{"compound": "Cl2 I1 Na1", "space_group": "P6₃/mmc", "method": "SOGGA11", "remark": "without LO-TO splitting", "highest optical phonon frequency at Γ [cm-1]": 294}
{"compound": "Al1 Ta4 W5", "space_group": "P4/mmm", "method": "PET-OMAD-S (machine-learned potential)", "remark": "without LO-TO splitting", "highest optical phonon frequency at Γ [cm-1]": 340}
{"compound": "Cu1 Ni2 Pt1 Ru4", "space_group": "P4mm", "method": "PBEsol", "remark": "without LO-TO splitting", "highest optical phonon frequency at Γ [cm-1]": 261}
{"compound": "hexagonal close-packed Mg", "system": "+3% biaxial strain in the (0001) plane", "method": "r2SCAN", "remark": "doubtful: the k-mesh, or the interpolation on it, may be too coarse; without LO-TO splitting", "highest optical phonon frequency at Γ [cm-1]": 260, "lab value": "unstrained Mg (hcp, P63/mmc): highest zone-centre phonon 7.23 THz (290 K, Γ3+ mode, from force-constant fit to measured phonon data)"}
{"compound": "Ru1 Sn3 Sr1", "space_group": "I4mm", "method": "PET-OMat-S (machine-learned potential)", "remark": "without LO-TO splitting", "highest optical phonon frequency at Γ [cm-1]": 220}
{"compound": "H8 O12 P2 Zn3", "space_group": "P2₁/c", "method": "r2SCAN", "remark": "without LO-TO splitting", "highest optical phonon frequency at Γ [cm-1]": 3338}
{"compound": "Ir5 Ni1", "space_group": "Amm2", "method": "MACE-MPA-0 (machine-learned potential)", "remark": "without LO-TO splitting", "highest optical phonon frequency at Γ [cm-1]": 192}
{"compound": "Au1 Pt2 Sc1", "space_group": "P4/mmm", "method": "PET-OMAD-S (machine-learned potential)", "remark": "without LO-TO splitting", "highest optical phonon frequency at Γ [cm-1]": 218}
{"compound": "C₅H₈NO₃PS", "space_group": "P2₁/c", "system": "at 3 GPa", "method": "rVV10", "remark": "without LO-TO splitting", "highest optical phonon frequency at Γ [cm-1]": 3155}
{"compound": "Nb1 Rb3 Se1 Te3", "space_group": "R3m", "method": "PBEsol", "remark": "without LO-TO splitting", "highest optical phonon frequency at Γ [cm-1]": 315}
{"compound": "Ca1 Ga2 Ge1 Pd1", "space_group": "I4mm", "method": "SevenNet-0 (machine-learned potential)", "remark": "without LO-TO splitting", "highest optical phonon frequency at Γ [cm-1]": 189}
{"compound": "Au1 In1 Pd4", "space_group": "Cmmm", "method": "HSE06", "remark": "doubtful: it relaxed to a cell whose proportions differ from the given one's by over 8%; without LO-TO splitting", "highest optical phonon frequency at Γ [cm-1]": 187}